DFT results

According to transition-state theory on r2SCAN+rVV10, the reaction Ru(tmm)(CO)3 → Ru(tmm)(CO)2* + CO* (Ru(tmm)(CO)3 = tricarbonyl(trimethylenemethane)ruthenium) on clean Mo(110) (1.12 nm² surface unit cell, gas-phase pressure of 10 Pa) (remark: this method missed its lab check on sticking probabilities; a lower path may exist; the adsorbed molecule has a nearly broken bond; the product can fall back, so it assumes a further step that takes 1 s) has a log10(net TOF / s⁻¹) at 150 °C, without competing reactions of 2.7, a log10(net TOF / s⁻¹) at 250 °C, without competing reactions of 2.3, a log10(net TOF / s⁻¹) at 350 °C, without competing reactions of 2.1 and a log10(net TOF / s⁻¹) at 450 °C, without competing reactions of 1.9.
According to transition-state theory on r2SCAN+rVV10, the reaction MoCl5 → MoCl4* + Cl* at a full inhibitor layer of acetic acid (bound by AcOH → C2H3O2* + ½ H2; 7.6 per nm²), less one molecule per cell, on clean Ru(0001) (1.57 nm² surface unit cell, gas-phase pressure of 10 Pa) (remark: not checked against measurements; from a constrained structure, not a true saddle; the adsorbed precursor is ionized, so this holds only at about one per cell; the inhibitors move aside, over an unknown barrier; the product can fall back, so it assumes a further step that takes 1 s; the top may be a constrained point on the way into the layer; with estimated vibrations) has a log10(net TOF / s⁻¹) at 250 °C, without competing reactions of 3.5, a log10(net TOF / s⁻¹) at 400 °C, without competing reactions of 2.4 and a log10(net TOF / s⁻¹) at 550 °C, without competing reactions of -0.3.
According to transition-state theory on rev-vdW-DF2//r2SCAN+rVV10, the reaction Hf(NMe2)4 → HfC8H24N4(H)* (in which the surface's O-H bond parts, with what it took from the surface in brackets; Hf(NMe2)4 = tetrakis(dimethylamido)hafnium) at a full inhibitor layer of benzenethiol (bound by PhSH + OH* → C6H5S* + H2O; 4.2 per nm²), less one molecule per cell, on amorphous HfO2 with 6.7 OH per nm² (1.19 nm² cell, gas at 10 Pa) (remark: not checked against measurements; an unconfirmed saddle; one patch of a glass that a learned potential made; the product can fall back, so it assumes a further step that takes 1 s; with estimated vibrations) has a log10(net TOF / s⁻¹) at 150 °C, without competing reactions of -5.7, a log10(net TOF / s⁻¹) at 250 °C, without competing reactions of -8.6 and a log10(net TOF / s⁻¹) at 350 °C, without competing reactions of -10.5.
At the transition-state theory on r2SCAN+rVV10 level, the reaction O-H* + HfCpCl3 → O-Hf(C5H5)Cl2* + HCl (HfCpCl3 = trichloro(cyclopentadienyl)hafnium) on amorphous Al₂O₃ with 7.2 OH/nm² (1.11 nm² surface unit cell, gas-phase pressure of 10 Pa) (remark: this method missed its lab check on sticking probabilities; a higher saddle may lie on the way; a lower path may exist; includes a surface proton's move; one patch of a glass that a learned potential made; other bonds change too; the slab has a lower form; with estimated vibrations) shows a log10(net TOF / s⁻¹) at 150 °C, without competing reactions of 3.2, a log10(net TOF / s⁻¹) at 250 °C, without competing reactions of 4.1, a log10(net TOF / s⁻¹) at 350 °C, without competing reactions of 4.0 and a log10(net TOF / s⁻¹) at 450 °C, without competing reactions of 4.0.